Hf0.5Zr0.5O2:Gd (Pca2₁, 6.25% cation-site substitution, 1.56% of O sites vacant for charge balance), (001) film, +1% biaxial strain, Hf15Zr15Gd2O63 SQS cell, homogeneous polarization switching via Pbcm with O crossing the cation planes by r2SCAN (remark: not checked against measurements) -> ferroelectric switching barrier 161.4 meV per formula unit, energy difference between the reversed and initial states at fixed dopant positions 4.7 meV per formula unit, ferroelectric polarization P_s along c, half of the total reversal 2P_s 69.0 μC/cm²
wurtzite-type Al0.67Sc0.33N with gadolinium substituted on 16.7% of the cation sites, 0 GPa, one Al24Sc16Gd8N48 quasirandom supercell, spatially uniform +P to −P switching through P6_3/mmc by PBEsol (remark: not checked against measurements) -> ferroelectric switching barrier 79.5 meV per formula unit, energy difference between the reversed and initial states at fixed dopant positions -0.2 meV per formula unit
wurtzite Al0.75Sc0.25N with Y on 8.33% of the cation sites, (0001) film at +3% biaxial strain, one quasi-random Al32Sc12Y4N48 cell, lowest unconstrained path found for polarization reversal in 48 formula units by LDA (remark: not checked against measurements) -> ferroelectric switching barrier 37.2 meV per formula unit
ZrO2:Gd (Pca2₁, 6.25% cation-site substitution, 1.56% of O sites vacant for charge balance), (001)-oriented film at +2% epitaxial strain, biaxial, one Zr30Gd2O63 special quasirandom structure, uniform switching through the t-phase by r²SCAN+rVV10 (remark: not checked against measurements; the tetragonal structure is no minimum here, so the path may pass by others) -> ferroelectric switching barrier 25.5 meV per formula unit, energy difference between the reversed and initial states at fixed dopant positions 12.7 meV per formula unit, ferroelectric polarization P_s along c, half of the total reversal 2P_s 41.1 μC/cm²
polar orthorhombic (Pca21) ZrO2 with Sc on 6.25% of the cation sites and Nb on 6.25% of the cation sites, zero stress, single Zr28Sc2Nb2O64 SQS, lowest-energy unconstrained switching path found, 32 f.u. reversed by HSE06 on r²SCAN+rVV10 geometries (remark: not checked against measurements; its saddle is one of uniform reversal) -> ferroelectric switching barrier 36.3 meV per formula unit
ZrO2:Bi (Pca2₁, 18.8% cation-site substitution, 4.69% of O sites vacant for charge balance), stress-free, single Zr26Bi6O61 special quasirandom structure, collective polarization reversal through the Pbcm intermediate with oxygen crossing the cation planes by PBEsol (remark: not checked against measurements; a more distorted form of the stress-free polar phase is lower) -> ferroelectric switching barrier 146.5 meV per formula unit, energy difference between the reversed and initial states at fixed dopant positions 44.4 meV per formula unit, ferroelectric polarization P_s along c, half of the total reversal 2P_s 67.4 μC/cm²
wurtzite-type Al0.75Sc0.25N with lanthanum substituted on 8.33% of the cation sites, (0001) film, biaxial strain ε = 0%, one Al32Sc12La4N48 quasirandom cell, lowest-lying unconstrained +P to −P path found, 48 f.u. by PBEsol (remark: not checked against measurements) -> ferroelectric switching barrier 61.7 meV per formula unit
ZrO2 (polar orthorhombic, Pca2_1) co-doped with Y on 6.25% and Ti on 3.12% of cation sites, with charge-compensating vacancies on 1.56% of the O sublattice, unstressed, one Zr29Y2TiO63 SQS, uniform polarization inversion, polar → tetragonal → reversed polar by LDA (remark: not checked against measurements) -> ferroelectric switching barrier 16.7 meV per formula unit, energy difference between the reversed and initial states at fixed dopant positions -0.2 meV per formula unit, ferroelectric polarization P_s along c, half of the total reversal 2P_s 50.3 μC/cm²
wurtzite GaN with Sc on 33.3% of the cation sites, (0001) film at 0% biaxial strain, one quasi-random Ga32Sc16N48 cell, uniform polarization reversal through the layered hexagonal structure by HSE06 on r²SCAN+rVV10 geometries (remark: not checked against measurements) -> ferroelectric switching barrier 329.1 meV per formula unit
polar orthorhombic (Pca21) ZrO2 with Ca on 3.12% of the cation sites and compensating vacancies on 1.56% of the O sites, (001) film at -1% biaxial strain, one quasi-random Zr31CaO63 cell, uniform polarization reversal with the polar and spacer layers swapping roles by LDA (remark: not checked against measurements) -> ferroelectric switching barrier 40.2 meV per formula unit, energy difference between the reversed and initial states at fixed dopant positions 22.7 meV per formula unit, ferroelectric polarization P_s along c, half of the total reversal 2P_s 53.8 μC/cm²
Ti-substituted Pca2₁ ZrO2, 6.25% of cation sites, film orientation (001), biaxial strain -1%, one Zr30Ti2O64 SQS, switching path: uniform, polar ↔ spacer layer swap by r2SCAN (remark: not checked against measurements) -> ferroelectric switching barrier 39.3 meV per formula unit, energy difference between the reversed and initial states at fixed dopant positions 0.0 meV per formula unit, ferroelectric polarization P_s along c, half of the total reversal 2P_s 54.3 μC/cm²
HfO2:In (Pca2₁, 6.25% cation-site substitution, 1.56% of O sites vacant for charge balance), stress-free, single Hf30In2O63 special quasirandom structure, collective polarization reversal through the Pbcm intermediate with oxygen crossing the cation planes by HSE06 on r²SCAN+rVV10 geometries (remark: not checked against measurements) -> ferroelectric switching barrier 205.9 meV per formula unit
Ce-substituted Pca2₁ Hf0.5Zr0.5O2, 6.25% of cation sites, (111)-oriented film at -3% epitaxial strain, biaxial, one Hf15Zr15Ce2O64 special quasirandom structure, uniform switching through the t-phase by HSE06 on r²SCAN+rVV10 geometries (remark: not checked against measurements) -> ferroelectric switching barrier 28.8 meV per formula unit
wurtzite GaN with Zn on 4.17% of the cation sites and Ta on 2.08% of the cation sites, stress-free, one quasi-random Ga45Zn2TaN48 cell, lowest unconstrained path found for polarization reversal in 48 formula units by HSE06 on r²SCAN+rVV10 geometries (remark: not checked against measurements) -> ferroelectric switching barrier 106.5 meV per formula unit
HfO2:Ca (Pca2₁, 3.12% cation-site substitution, 1.56% of O sites vacant for charge balance), film orientation (001), biaxial strain -3%, one Hf31CaO63 SQS, switching path: uniform, polar ↔ spacer layer swap by PBEsol (remark: not checked against measurements) -> ferroelectric switching barrier 77.2 meV per formula unit, energy difference between the reversed and initial states at fixed dopant positions 26.4 meV per formula unit, ferroelectric polarization P_s along c, half of the total reversal 2P_s 58.6 μC/cm²
polar orthorhombic (Pca21) Hf0.5Zr0.5O2 with La on 12.5% of the cation sites and Ta on 12.5% of the cation sites, zero stress, single Hf12Zr12La4Ta4O64 SQS cell, homogeneous polarization switching with polar and spacer layers interchanged by PBEsol (remark: not checked against measurements; the polar phase is strongly distorted; the saddle didn't fully converge) -> ferroelectric switching barrier 17.0 meV per formula unit